Calculated properties

Task: estimate the PET-OMat-S (machine-learned potential) result for trigonal ordered AlAs0.5Sb0.5 in P3m1.
Answer: V/N 26.8 Å3/atom

Task: estimate the DFT (r2SCAN) result for orthorhombic Ba3ZrTi2O9 in Pmm2 (+3.38% shear strain between [100] and [010]) (remark: doubtful: the cell may not be fully relaxed).
Answer: nearest-neighbor distance averaged over all atoms 2.119 angstrom, shortest O–neighbor distance in the first coordination shell 1.830 angstrom and maximum distance from O to its first-shell neighbors 2.140 angstrom